Relaxed structures from a DFT study of interstitial B near the interface of SiO2 on Si3N4

They can include metastable forms and reference structures, such as a clean host or a free molecule. Learned potentials proposed many of the starting structures, and made any amorphous part.

A periodic cell (BH11N81O75Si97, charge +1), relaxed in r2SCAN:
265
Lattice="11.3 0 0 0 11.3 0 0.0291 0.0511 25.4063" pbc="T T T"
O 6.285 10.137 0.149
Si 6.899 8.635 0.25
O 10.568 10.649 0.206
Si 9.084 1.889 0.286
N 1.789 6.48 0.329
Si 3.234 9.711 0.305
O 8.994 5.938 0.371
N 10.721 7.892 0.4
O 0.394 3.191 0.529
O 4.954 5.832 0.742
N 4.19 8.333 0.817
N 1.681 9.276 0.851
Si 1.428 1.919 1.033
Si 6.156 4.774 1.079
N 3.775 11.125 1.108
N 8.232 2.993 1.29
Si 3.512 3.848 1.339
Si 5.504 10.895 1.308
Si 10.007 6.661 1.414
N 9.103 0.689 1.691
N 6.238 1.02 1.678
N 5.114 3.507 1.707
O 2.717 2.495 1.787
N 6.626 7.935 1.812
Si 10.592 11.165 1.794
N 11.186 5.52 1.982
Si 1.51 6.143 1.952
N 0.593 0.992 2.142
Si 7.741 1.536 2.195
N 2.701 4.965 2.306
N 7.14 5.27 2.409
Si 5.033 8.391 2.379
Si 1.29 9.206 2.547
Si 5.494 2.148 2.757
Si 8.044 3.858 2.77
N 10.975 9.82 2.771
N 5.206 10.024 2.816
N 9.15 7.141 2.896
Si 3.766 10.996 2.914
Si 7.401 6.916 2.958
H 10.243 9.141 2.953
N 1.457 7.556 3.053
Si 10.959 4.643 3.449
N 7.056 2.552 3.461
H 3.618 6.857 3.467
N 2.354 10.201 3.49
N 4.311 1.238 3.672
N 0.855 3.448 3.709
N 9.48 3.847 3.723
N 4.396 7.461 3.678
Si 0.665 1.727 3.809
Si 2.368 4.245 3.834
H 9.711 1.942 4.136
N 10.417 1.263 4.388
Si 9.654 6.747 4.54
N 11.153 6.013 4.628
N 6.813 7.381 4.57
N 2.408 5.675 4.706
Si 1.337 6.931 4.714
N 1.92 1.157 4.867
N 3.419 3.527 4.969
Si 3.493 1.864 5.112
N 8.437 5.574 5.097
Si 1.862 10.727 5.083
H 7.39 2.486 5.224
Si 5.231 7.205 5.16
Si 9.014 4.038 5.456
N 0.296 10.411 5.643
Si 10.256 0.317 5.76
N 9.254 7.796 5.847
Si 3.294 4.992 5.949
Si 7.776 6.856 5.921
N 8.057 2.726 5.967
N 4.856 5.663 6.013
N 1.842 7.707 6.196
N 3.056 10.154 6.211
N 8.897 10.693 6.267
H 10.849 5.007 6.373
H 5.534 10.694 6.391
N 5.052 8.283 6.543
N 10.167 4.31 6.645
N 4.142 1.545 6.685
Si 3.341 8.534 6.787
Si 9.279 9.098 6.899
Si 4.266 11.14 6.958
N 10.732 0.872 7.279
N 2.263 5.172 7.356
Si 5.779 5.274 7.434
N 6.99 6.559 7.391
Si 0.341 10.65 7.358
Si 7.458 2.497 7.559
N 6.049 3.547 7.647
Si 1.813 6.799 7.733
N 7.682 9.171 7.746
Si 7.965 10.91 7.75
N 6.78 0.878 7.912
Si 6.316 8.144 7.856
N 10.748 9.301 7.942
N 1.616 0.21 8.135
Si 4.659 2.556 8.093
Si 10.243 3.803 8.242
N 0.576 3.165 8.264
N 3.153 7.695 8.312
Si 0.518 1.5 8.402
N 8.919 2.722 8.507
Si 1.946 4.071 8.629
N 4.204 10.844 8.683
N 4.886 5.551 8.846
N 3.254 3.098 8.886
N 0.566 6.959 8.929
Si 5.649 0.373 9.235
N 8.867 11.184 9.186
Si 0.227 8.616 9.296
Si 4.281 7.025 9.443
Si 2.582 10.969 9.428
N 5.602 8.155 9.463
Si 9.393 1.48 9.601
N 10.207 4.869 9.583
H 5.254 4.991 9.608
N 5.083 1.861 9.709
N 1.684 9.55 9.864
N 11.078 1.276 9.968
H 9.36 4.835 10.133
N 1.697 4.842 10.159
Si 0.233 5.749 10.201
N 6.459 10.655 10.296
Si 3.554 2.3 10.423
N 2.403 0.994 10.664
Si 8.044 11.19 10.681
Si 5.858 9.146 10.848
N 10.888 8.694 10.884
N 8.426 1.593 10.992
N 3.848 6.504 11.035
H 8.781 7.054 11.036
Si 0.64 0.868 11.376
Si 2.913 5.027 11.353
Si 1.161 9.218 11.465
N 3.654 3.479 11.717
N 11.153 6.259 11.834
Si 9.959 7.548 11.762
O 7.038 8.752 11.929
N 4.46 9.187 11.917
N 8.703 10.766 12.234
Si 3.752 7.65 12.32
N 0.937 10.682 12.28
N 2.021 8.019 12.404
Si 9.075 1.182 12.502
N 10.78 1.609 12.605
O 2.216 5.416 12.782
O 5.594 4.748 12.929
Si 1.136 6.616 12.936
Si 7.436 9.948 13.005
N 6.087 11.076 13.042
Si 4.517 3.546 13.263
N 9.615 8.171 13.318
Si 4.61 10.256 13.326
H 10.178 8.995 13.511
O 3.257 11.13 13.532
O 5.399 2.252 13.611
O 8.038 1.649 13.688
N 4.654 7.067 13.753
Si 1.694 10.747 13.804
Si 6.005 5.972 13.907
O 7.456 6.759 13.889
Si 6.504 1.157 13.97
Si 0.111 1.89 14.148
O 1.174 3.097 14.232
O 0.826 6.874 14.52
Si 8.417 7.946 14.516
O 0.925 0.575 14.632
O 3.592 3.757 14.628
O 1.501 9.427 14.689
N 7.579 9.449 14.652
N 4.855 9.562 14.916
O 10.248 2.144 15.224
Si 4.519 7.931 15.248
O 6.188 5.171 15.319
Si 2.25 3.292 15.443
O 6.398 0.54 15.487
Si 1.527 8.013 15.457
Si 6.305 10.197 15.641
O 3.05 7.631 15.831
O 9.126 7.755 15.956
O 2.455 1.867 16.256
O 5.633 7.413 16.339
O 1.533 4.344 16.513
Si 6.326 5.978 16.708
Si 10.265 1.949 16.819
O 10.497 5.764 16.827
O 0.827 8.214 16.895
O 8.796 1.459 17.218
Si 9.302 6.775 17.222
O 0.129 0.944 17.288
O 7.82 6.098 17.335
O 6.232 9.964 17.259
Si 1.735 0.875 17.375
Si 0.192 4.64 17.424
O 2.012 10.549 17.477
O 10.57 3.333 17.566
O 5.464 5.134 17.748
Si 1.257 9.232 18.094
O 4.712 2.78 18.385
O 7.307 3.255 18.527
Si 8.004 1.794 18.571
O 9.677 7.494 18.643
Si 5.895 10.759 18.634
O 4.429 0.132 18.744
O 2.309 1.532 18.749
Si 5.832 3.906 18.711
O 11.138 9.689 18.744
O 6.882 0.701 18.797
O 0.504 5.086 18.945
Si 3.878 1.607 19.131
O 2.138 8.375 19.194
Si 10.022 8.815 19.527
O 9.059 1.617 19.786
O 8.623 9.577 19.795
O 6.089 9.836 19.963
O 5.812 4.599 20.172
O 3.893 6.524 20.199
Si 0.861 4.932 20.499
Si 2.571 7.446 20.466
O 2.017 3.813 20.564
O 4.003 2.044 20.69
O 1.391 6.405 20.942
Si 7.431 9.844 20.872
O 10.666 8.659 21.029
Si 4.904 5.585 21.073
Si 9.08 0.947 21.248
Si 3.219 3.223 21.46
O 10.909 4.366 21.456
O 7.766 11.315 21.536
O 10.354 11.296 21.504
O 2.962 8.416 21.719
O 4.083 4.499 21.975
O 5.836 6.525 21.981
O 7.315 8.718 22.035
Si 10.909 9.889 22.083
O 9.248 2.272 22.194
O 1.179 10.216 22.339
Si 10.153 3.527 22.602
O 2.609 2.478 22.738
Si 6.843 7.407 22.871
Si 2.252 9.173 22.946
O 8.134 6.488 23.261
O 10.155 9.441 23.442
O 1.561 4.711 23.583
O 11.302 2.819 23.691
O 9.322 4.319 23.74
O 1.319 8.115 23.767
Si 1.789 3.062 23.961
O 3.735 6.534 23.999
O 3.267 9.798 24.058
Si 8.325 5.403 24.45
N 6.159 7.764 24.407
Si 2.538 5.581 24.539
H 8.273 1.391 24.611
O 1.901 1.689 24.909
O 6.935 4.759 25.004
Si 9.983 9.3 25.038
B 10.819 2.757 25.054
O 3.15 4.116 25.149
Si 4.746 7.157 25.142
O 8.462 8.955 25.349
Si 1.077 8.007 25.359

A periodic cell (BH11N81O75Si97, charge +1), relaxed in r2SCAN:
265
Lattice="11.3 0 0 0 11.3 0 0.0291 0.0511 25.4063" pbc="T T T"
O 0.977 3.831 0.147
O 6.169 10.177 0.078
Si 6.864 8.691 0.215
Si 9.769 2.627 0.277
O 8.933 5.946 0.339
N 1.805 6.479 0.276
Si 3.144 9.669 0.266
O 10.457 10.65 0.318
N 10.683 7.872 0.373
B 11.141 4.081 0.754
O 5.035 6.003 0.814
N 4.18 8.397 0.794
N 1.62 9.245 0.833
Si 2.008 1.187 0.987
Si 6.12 4.84 1.108
N 3.486 11.225 1.108
Si 3.514 3.816 1.249
Si 5.434 11.009 1.208
Si 9.958 6.654 1.349
N 8.456 2.921 1.357
N 6.198 1.121 1.504
O 2.821 2.408 1.655
N 5.112 3.584 1.757
N 11.175 5.323 1.817
N 6.648 8.01 1.814
Si 1.582 6.103 1.878
Si 10.566 11.148 1.872
Si 7.789 1.49 2.03
N 0.68 0.927 2.111
N 8.91 0.243 2.316
N 2.716 4.912 2.272
Si 5.039 8.428 2.333
N 7.177 5.265 2.411
Si 1.283 9.154 2.54
Si 5.529 2.191 2.708
N 5.149 10.104 2.666
Si 8.061 3.827 2.791
N 11.006 9.769 2.818
Si 7.414 6.927 2.925
N 9.184 7.112 2.861
N 1.445 7.481 2.994
H 10.274 9.08 2.952
Si 3.744 11.01 2.977
H 8.62 10.96 3.1
N 7.09 2.494 3.38
Si 10.984 4.568 3.463
H 3.621 6.949 3.457
N 2.374 10.126 3.509
N 4.351 1.242 3.649
Si 0.743 1.691 3.747
N 0.912 3.417 3.674
N 9.503 3.825 3.749
N 4.417 7.532 3.666
Si 2.42 4.229 3.805
H 9.776 1.904 4.094
N 10.514 1.289 4.403
N 11.18 5.976 4.528
Si 9.673 6.716 4.506
N 6.845 7.389 4.547
N 2.454 5.661 4.677
Si 1.369 6.894 4.68
N 1.986 1.119 4.83
N 3.449 3.514 4.963
Si 3.538 1.854 5.109
N 8.46 5.566 5.083
Si 5.261 7.214 5.141
Si 1.882 10.699 5.095
H 7.436 2.449 5.195
Si 9.035 4.031 5.466
N 0.323 10.408 5.659
Si 10.304 0.329 5.758
N 9.302 7.785 5.808
Si 3.324 4.983 5.936
Si 7.808 6.857 5.902
N 8.078 2.712 5.953
N 4.886 5.663 5.984
N 1.855 7.687 6.162
N 3.081 10.138 6.212
N 8.932 10.696 6.242
H 10.857 5.025 6.405
H 5.55 10.682 6.389
N 5.077 8.277 6.528
N 4.17 1.532 6.681
N 10.171 4.329 6.663
Si 3.364 8.515 6.772
Si 9.315 9.094 6.867
Si 4.285 11.128 6.965
N 10.751 0.868 7.29
N 2.281 5.161 7.334
Si 5.806 5.269 7.412
N 7.019 6.555 7.368
Si 0.358 10.646 7.372
Si 7.476 2.483 7.548
N 6.069 3.54 7.63
Si 1.824 6.787 7.716
N 7.712 9.16 7.706
Si 7.995 10.901 7.737
Si 6.344 8.136 7.845
N 6.802 0.866 7.9
N 10.766 9.288 7.933
N 1.64 0.206 8.133
Si 4.681 2.551 8.09
N 0.593 3.162 8.256
Si 10.256 3.796 8.254
N 3.168 7.682 8.29
Si 0.542 1.498 8.408
N 8.934 2.71 8.5
Si 1.966 4.067 8.62
N 4.223 10.835 8.683
N 4.908 5.548 8.819
N 3.274 3.093 8.877
N 0.578 6.946 8.912
Si 5.672 0.364 9.232
N 8.887 11.166 9.179
Si 0.239 8.602 9.292
Si 4.3 7.017 9.429
N 5.624 8.147 9.447
Si 2.599 10.96 9.431
Si 9.41 1.464 9.596
N 10.22 4.859 9.592
H 5.268 4.982 9.581
N 5.104 1.855 9.699
N 1.697 9.538 9.855
N 11.096 1.271 9.965
N 1.717 4.841 10.146
H 9.387 4.808 10.161
Si 0.249 5.742 10.201
N 6.481 10.639 10.282
Si 3.572 2.293 10.42
N 2.419 0.987 10.658
Si 8.065 11.171 10.681
Si 5.875 9.135 10.844
N 10.9 8.681 10.879
N 8.443 1.574 10.985
N 3.868 6.494 11.018
H 8.793 7.044 11.037
Si 2.931 5.019 11.347
Si 0.648 0.862 11.382
Si 1.174 9.208 11.461
N 3.665 3.47 11.711
N 11.168 6.253 11.831
Si 9.967 7.54 11.768
O 7.053 8.741 11.924
N 4.472 9.174 11.9
N 8.712 10.753 12.237
Si 3.768 7.637 12.312
N 0.951 10.673 12.271
N 2.036 8.006 12.388
Si 9.083 1.17 12.504
N 10.79 1.601 12.602
O 2.231 5.409 12.771
O 5.593 4.734 12.931
Si 1.151 6.609 12.934
Si 7.444 9.932 13.015
N 6.095 11.06 13.029
Si 4.518 3.532 13.271
N 9.61 8.16 13.323
Si 4.618 10.242 13.314
H 10.194 8.963 13.539
O 3.27 11.127 13.507
O 5.398 2.234 13.599
O 8.037 1.638 13.678
N 4.654 7.051 13.747
Si 1.711 10.745 13.798
Si 6.008 5.957 13.911
O 7.455 6.747 13.881
Si 6.504 1.141 13.964
Si 0.117 1.886 14.151
O 1.175 3.096 14.236
O 0.83 6.875 14.511
Si 8.41 7.929 14.528
O 0.941 0.571 14.621
O 3.59 3.74 14.63
O 1.524 9.418 14.67
N 7.568 9.434 14.665
N 4.846 9.542 14.897
O 10.241 2.13 15.209
Si 4.515 7.912 15.245
O 6.196 5.154 15.319
O 6.388 0.525 15.477
Si 2.243 3.291 15.459
Si 1.528 8.013 15.458
Si 6.274 10.187 15.654
O 3.046 7.614 15.831
O 9.119 7.727 15.962
O 2.438 1.872 16.278
O 5.63 7.389 16.331
O 1.532 4.355 16.511
Si 6.317 5.95 16.72
Si 10.242 1.952 16.812
O 10.509 5.773 16.88
O 0.812 8.239 16.879
O 8.757 1.488 17.183
O 0.101 0.937 17.273
Si 9.293 6.765 17.25
O 6.112 9.973 17.267
Si 1.708 0.89 17.404
O 7.808 6.084 17.351
O 10.564 3.334 17.547
Si 0.205 4.633 17.457
O 1.998 10.565 17.491
O 5.438 5.095 17.734
Si 1.233 9.246 18.094
Si 7.963 1.781 18.549
O 4.646 2.795 18.537
O 7.26 3.239 18.539
O 6.834 0.689 18.744
O 9.653 7.508 18.662
O 11.113 9.698 18.74
Si 5.813 10.773 18.657
O 2.24 1.557 18.785
Si 5.798 3.907 18.758
O 4.365 0.163 18.861
O 0.562 5.024 18.972
O 2.108 8.378 19.181
Si 3.784 1.63 19.267
Si 9.988 8.842 19.533
O 9.029 1.559 19.739
O 8.583 9.604 19.762
O 6.048 9.826 19.964
O 5.824 4.661 20.184
O 3.836 6.516 20.19
Si 2.517 7.438 20.456
Si 0.761 4.939 20.575
O 3.83 2.035 20.831
O 1.852 3.774 20.804
O 1.319 6.436 20.934
Si 7.402 9.853 20.854
O 10.605 8.726 21.048
Si 4.854 5.593 21.075
Si 8.997 0.995 21.249
O 10.679 4.525 21.4
O 7.7 11.324 21.52
O 10.281 0.062 21.551
Si 3.105 3.228 21.673
O 2.92 8.434 21.695
O 4.062 4.513 21.981
O 5.764 6.576 21.972
O 7.332 8.71 22.014
O 9.053 2.366 22.114
Si 10.861 9.962 22.091
O 1.143 10.26 22.312
Si 10.115 3.508 22.554
Si 6.819 7.409 22.838
Si 2.196 9.196 22.901
O 2.678 2.548 23.052
O 8.062 6.419 23.235
O 0.033 2.747 23.254
O 1.629 4.77 23.465
O 10.159 9.496 23.478
O 1.267 8.146 23.734
O 9.306 4.247 23.816
Si 1.438 3.039 24.011
O 3.733 6.626 23.979
O 3.203 9.828 24.044
Si 8.273 5.346 24.422
N 6.158 7.808 24.384
Si 2.6 5.539 24.464
O 1.595 1.562 24.922
O 3.471 4.296 25.118
O 6.912 4.704 25.059
Si 4.744 7.203 25.107
Si 9.948 9.336 25.056
Si 1.037 7.965 25.309
O 8.421 9.013 25.344

A periodic cell (BH11N81O75Si97, charge +1), relaxed in r2SCAN:
265
Lattice="11.3 0 0 0 11.3 0 0.0291 0.0511 25.4063" pbc="T T T"
O 8.495 6.354 0.057
O 6.054 10.094 0.065
Si 6.826 8.663 0.176
N 10.527 8.1 0.259
Si 3.185 9.681 0.327
O 10.585 10.761 0.264
N 1.352 6.341 0.43
Si 9.608 2.244 0.664
O 5.053 5.849 0.724
O 11.068 2.931 0.91
N 4.098 8.271 0.874
N 1.639 9.211 0.905
Si 6.184 4.709 1.006
B 11.285 5.681 1.007
Si 9.703 6.806 1.032
Si 1.162 2.031 1.066
N 3.716 11.122 1.111
N 8.305 3.107 1.299
Si 3.551 3.833 1.314
Si 5.457 10.906 1.285
N 6.301 0.98 1.638
N 5.144 3.422 1.626
O 2.529 2.63 1.7
N 9.275 0.875 1.824
N 6.612 7.979 1.773
Si 10.653 11.168 1.879
Si 7.79 1.588 2.093
N 0.72 0.894 2.234
N 0.347 5.196 2.221
Si 1.793 6.163 2.163
N 3.014 5.013 2.414
N 7.128 5.257 2.368
Si 5.022 8.404 2.387
Si 1.287 9.192 2.61
Si 5.54 2.123 2.719
N 9.143 7.081 2.744
Si 8.069 3.893 2.825
N 10.961 9.771 2.814
N 5.177 10.04 2.805
Si 7.371 6.91 2.888
H 10.23 9.071 2.888
Si 3.731 11.007 2.903
N 1.494 7.553 3.146
N 7.086 2.543 3.417
H 3.837 6.681 3.44
N 2.371 10.164 3.532
N 4.308 1.26 3.622
Si 11.076 4.507 3.655
N 4.406 7.473 3.704
N 9.546 3.788 3.761
Si 0.776 1.632 3.882
N 0.988 3.343 3.878
Si 2.488 4.19 3.871
H 9.799 1.867 4.109
N 10.509 1.231 4.443
Si 9.655 6.715 4.405
N 6.841 7.376 4.532
N 11.156 5.997 4.644
N 2.399 5.616 4.754
Si 1.355 6.893 4.798
N 2.018 1.083 4.954
N 3.524 3.5 5.031
N 8.436 5.542 4.996
Si 3.572 1.83 5.14
Si 1.926 10.665 5.144
H 7.463 2.413 5.204
Si 5.274 7.203 5.167
Si 9.019 4.03 5.476
N 0.348 10.359 5.676
Si 10.303 0.266 5.779
N 9.288 7.766 5.754
Si 7.816 6.829 5.863
N 8.097 2.688 5.963
Si 3.337 4.971 5.99
N 4.893 5.658 6.016
N 1.879 7.667 6.255
N 3.112 10.091 6.257
N 8.937 10.647 6.26
H 5.588 10.636 6.42
H 10.614 5.254 6.527
N 5.105 8.249 6.567
N 4.22 1.489 6.702
N 10.062 4.432 6.735
Si 3.396 8.483 6.832
Si 9.321 9.043 6.856
Si 4.322 11.087 6.986
N 10.754 0.819 7.305
N 2.32 5.148 7.397
Si 5.834 5.239 7.421
N 7.057 6.515 7.35
Si 0.373 10.604 7.39
Si 7.492 2.451 7.555
N 6.087 3.509 7.637
N 7.743 9.114 7.733
Si 1.861 6.763 7.789
Si 8.02 10.856 7.757
N 6.832 0.831 7.921
Si 6.382 8.091 7.86
N 10.775 9.238 7.936
N 1.653 0.186 8.141
Si 4.697 2.523 8.1
N 0.584 3.15 8.224
Si 10.248 3.792 8.277
Si 0.55 1.479 8.394
N 3.207 7.656 8.354
N 8.952 2.679 8.504
Si 1.966 4.03 8.639
N 4.244 10.808 8.71
N 4.961 5.514 8.848
N 3.276 3.051 8.883
N 0.596 6.915 8.96
Si 5.693 0.344 9.247
N 8.921 11.129 9.192
Si 0.238 8.574 9.309
Si 2.612 10.941 9.439
Si 4.349 6.979 9.459
N 5.673 8.105 9.469
Si 9.431 1.435 9.593
N 10.23 4.824 9.64
H 5.331 4.945 9.603
N 5.124 1.836 9.714
N 1.694 9.525 9.863
N 11.118 1.266 9.961
N 1.72 4.793 10.175
H 9.404 4.759 10.218
Si 0.259 5.708 10.237
N 6.506 10.615 10.29
Si 3.59 2.271 10.429
N 2.436 0.967 10.671
Si 8.088 11.147 10.682
Si 5.895 9.115 10.848
N 10.902 8.662 10.897
N 8.457 1.554 10.978
N 3.886 6.472 11.041
H 8.8 7.018 11.073
Si 0.667 0.852 11.373
Si 2.944 5.001 11.36
Si 1.175 9.198 11.468
N 3.69 3.459 11.715
Si 9.977 7.521 11.792
N 11.179 6.234 11.863
O 7.06 8.73 11.945
N 4.48 9.172 11.895
N 8.728 10.74 12.244
Si 3.775 7.636 12.315
N 0.95 10.666 12.274
N 2.046 8 12.394
Si 9.098 1.16 12.495
N 10.8 1.595 12.587
O 2.249 5.401 12.786
O 5.615 4.749 12.941
Si 1.17 6.601 12.947
Si 7.444 9.941 13.01
N 6.099 11.074 13.017
Si 4.543 3.541 13.263
N 9.627 8.152 13.346
Si 4.617 10.26 13.297
H 10.202 8.966 13.544
O 3.27 11.148 13.496
O 5.426 2.25 13.598
O 8.059 1.635 13.673
N 4.656 7.064 13.758
Si 1.713 10.757 13.796
Si 6.01 5.972 13.928
O 7.461 6.756 13.918
Si 6.523 1.15 13.953
Si 0.126 1.901 14.126
O 1.202 3.097 14.174
O 0.859 6.877 14.525
Si 8.413 7.955 14.539
O 0.925 0.576 14.622
O 3.612 3.751 14.62
O 1.548 9.43 14.671
N 7.567 9.455 14.658
N 4.842 9.572 14.886
O 10.258 2.209 15.179
Si 4.519 7.945 15.242
O 6.174 5.176 15.345
Si 2.246 3.317 15.41
O 6.397 0.544 15.468
Si 1.543 8.029 15.46
Si 6.279 10.206 15.633
O 3.061 7.644 15.858
O 9.1 7.808 15.991
O 2.402 1.903 16.246
O 5.661 7.453 16.314
O 1.526 4.4 16.438
Si 6.324 6.013 16.718
Si 10.212 2.038 16.778
O 10.493 5.823 16.799
O 0.793 8.26 16.863
O 8.701 1.647 17.129
Si 9.294 6.808 17.24
O 6.13 10 17.248
O 0.037 0.989 17.253
O 7.819 6.111 17.342
Si 1.645 0.933 17.36
Si 0.205 4.701 17.374
O 10.579 3.4 17.53
O 1.927 10.612 17.468
O 5.423 5.234 17.771
Si 1.142 9.305 18.064
O 4.608 2.88 18.358
Si 7.92 1.883 18.513
O 7.204 3.336 18.581
Si 5.798 10.843 18.597
O 4.342 0.239 18.721
O 6.807 0.771 18.689
O 2.201 1.614 18.73
Si 5.729 3.99 18.735
O 9.665 7.512 18.672
O 11 9.764 18.654
O 0.568 5.149 18.874
Si 3.771 1.708 19.106
O 1.965 8.469 19.211
Si 9.939 8.885 19.507
O 9.001 1.627 19.68
O 8.504 9.579 19.749
O 5.984 9.935 19.935
O 3.645 6.54 20.092
O 5.638 4.682 20.196
Si 2.369 7.493 20.449
Si 0.659 5.001 20.474
O 3.872 2.17 20.657
O 1.747 3.829 20.718
Si 7.332 9.898 20.832
O 1.183 6.476 20.947
Si 4.665 5.672 21.021
O 10.607 8.846 21.008
Si 8.956 1.074 21.193
O 10.585 4.557 21.27
O 7.7 0.061 21.479
O 10.298 0.203 21.468
Si 3.054 3.282 21.489
O 2.809 8.423 21.723
O 5.464 6.737 21.912
O 8.893 2.459 22.05
O 3.862 4.614 21.966
O 7.179 8.768 21.992
Si 10.834 10.094 22.044
O 1.11 10.297 22.391
Si 9.986 3.593 22.458
O 2.595 2.49 22.8
Si 6.625 7.447 22.76
O 7.8 6.337 22.949
O 11.198 2.681 23.022
Si 2.144 9.192 22.965
O 10.021 9.712 23.389
Si 1.334 2.912 23.674
O 9.33 4.445 23.696
O 1.32 4.609 23.773
O 1.219 8.133 23.806
O 3.182 9.775 24.086
Si 8.129 5.399 24.229
O 3.47 6.614 24.172
N 6.06 7.771 24.357
Si 2.383 5.489 24.605
H 9.467 1.844 24.694
O 1.508 1.878 24.913
O 6.875 4.602 24.901
Si 9.864 9.556 24.972
O 3.25 4.274 25.206
Si 4.684 7.139 25.164
O 8.331 9.253 25.298
Si 0.901 8.067 25.376
